compound & case & functional & a_iso(¹⁷O) [MHz] & axial component of the ¹⁷O hyperfine tensor, (A∥ − A_iso)/2 [MHz] & electric quadrupole interaction constant eQV_zz/h of O-17 [MHz] & quadrupolar asymmetry parameter ηQ & spin density integrated over the atom's Voronoi cell [electrons] & integrated s spin density inside the atomic PAW sphere [electrons] \\
\hline
m-ZrO₂ & rhodium on the zirconium site (Rh_Zr), charge +1, spin 1, about C1 symmetry, nucleus: O with 1 Rh at 2.08 Å and 3 Zr at 2.18 to 2.32 Å, 2.08 Å from the atom with the most spin & HSE06 & -2.35 & -2.56 & -4.53 & 0.24 & 0.016 & 0.001 \\